compound & case & theory & remark & result \\
\hline
InGaZnO$_4$ (space group R3m) with 4% Al substitution on the Ga sublattice (4.9×10²⁰ cm⁻³) & crystal with Ga and Zn in separate layers, periodic array of neutral dopants, at the undoped r2SCAN lattice, no spin-orbit coupling & TASK on r2SCAN geometries & not checked against measurements & number of free carriers per dopant in the host's bands 0.00 \\
isolated Rh adatom on Rh(111) with 0.25 ML C & - & transition-state theory on RPBE with PBEsol's prefactor & not checked against measurements; the added element's arrangement is assumed & rate per path of hopping in the easiest direction (25 °C) 9.3e-11 s⁻¹; rate per path of hopping in the easiest direction (100 °C) 3.4e-06 s⁻¹; rate per path of hopping in the easiest direction (250 °C) 0.53 s⁻¹; rate per path of hopping in the easiest direction (400 °C) 400 s⁻¹ \\
the reaction Si(CH3)(OH)* → CH3* + SiOH* on Ru(0001) & - & rev-vdW-DF2 & - & C-Si distance in the transition state (breaking bond) 2.31 Å; magnitude of the transition state's imaginary frequency (rigid slab) 158 cm-1; net Bader charge on the adsorbate in the transition state 0.36 e; zero-point correction to the forward barrier -0.04 eV \\
180° wall with an (010) wall plane in the polar o-phase (Pca2_1) of ZrO$_2$ & with the tetragonal pattern reversed and the polar layers shifted by half a cell, strained across the polar axis by 0% along a and +3% along b & LDA on r2SCAN+rVV10 geometries & not checked against measurements; the cell's two walls differ & wall energy 270.5 mJ/m²; barrier for the whole wall to move one step (with oxygen staying in its cation tetrahedron) 291.6 mJ/m² \\
alpha-Al$_2$O$_3$ & Os incorporated on the Al sublattice, net spin 1 μB at charge -4 and 2 μB at charge -5, in a metastable form at charge -4 & r2SCAN meta-GGA & one charge is never the lowest (negative U); the same atoms are lower as another defect; an unsure charge correction & mass-weighted displacement ΔQ between the charge states (-4/-5) 4.02 amu^½ Å; largest displacement of an atom between the charge states (-4/-5) 0.25 Å \\
the gas-phase dissociation La(SH)2 → La(SH) + SH & - & CCSD(T)//ωB97X-D3(BJ) & not checked against measurements & bond dissociation energy at 0 K 3.69 eV \\
Σ3 CSL asymmetric tilt boundary in bcc Mo (GB planes (77$\bar{2}$) and (1 1 10), rotation axis [1$\bar{1}$0]) & - & r2SCAN meta-GGA & - & shortest Mo-Mo distance 2.46 Å \\
polar orthorhombic (Pca21) Hf0.5Zr0.5O2 with Ca on 3.12% of the cation sites and compensating vacancies on 1.56% of the O sites & (111) film at +1% biaxial strain, one quasi-random Zr16Hf15CaO63 cell, single domain, axis 1 the long one and 3 along the polarization as counted from fluorite & DFT-LDA & not checked against measurements & piezoelectric constant d33,f of a clamped film (along its normal) -0.59 pm/V \\